Computed values

Within HSE06 on r2SCAN geometries, an O atom (bonded to 1 In and 2 Ga; 3.90 Å from the defect) at interstitial H (charge +1; as a hydroxyl; nearest metals Zn at 2.4 Å, In at 2.7 Å, Ga at 2.8 Å, In at 2.8 Å and Zn at 3.0 Å) in amorphous 5:1:3 indium-gallium-zinc oxide (remark: such values missed their lab check; a learned potential made the glass) is found to have a ¹⁷O C_Q of 5.81 MHz.

An O atom (bonded to 1 In and 2 Ga; 3.67 Å from the defect) at interstitial H (charge -1; as a hydroxyl; nearest metals Ga at 2.4 Å, Ga at 2.5 Å, Zn at 2.5 Å, Zn at 2.7 Å and In at 2.9 Å) in underdense amorphous InGaZnO4 of density 5.53 g/cm³ was studied in r2SCAN (remark: such values missed their lab check; a learned potential made the glass; metals trap two of the electrons, and in HSE06 such forms are almost never as stable as charge +1; includes a lasting rearrangement of the glass), where its ¹⁷O C_Q equals 5.47 MHz and its EFG tensor asymmetry equals 0.20.

An O atom (bonded to 3 In and 1 Ga; 3.45 Å from the defect) at an O vacancy holding one H (charge -1; as H on metal; the missing O was bonded to 3 In; nearest metals In at 1.7 Å, In at 1.9 Å, In at 2.4 Å, Ga at 3.4 Å and In at 3.4 Å) in amorphous indium gallium oxide with an atomic In:Ga ratio of 1:1 was studied in LAK on r2SCAN geometries (remark: such values missed their lab check; a learned potential made the glass; metals trap two of the electrons, and in HSE06 such forms are almost never as stable as charge +1), where its ¹⁷O C_Q equals 2.96 MHz.

An O atom (bonded to 4 In; 2.97 Å from the defect) at an O vacancy (charge 0; the missing O was bonded to 3 In and 1 Zn; nearest metals Zn at 1.9 Å, In at 2.0 Å, In at 2.1 Å, In at 2.3 Å and In at 3.7 Å) in amorphous 4:1:1 indium-gallium-zinc oxide was studied in r2SCAN (remark: such values missed their lab check; a learned potential made the glass; it may ionize in a larger cell), where its ¹⁷O C_Q equals 1.98 MHz and its EFG tensor asymmetry equals 0.54.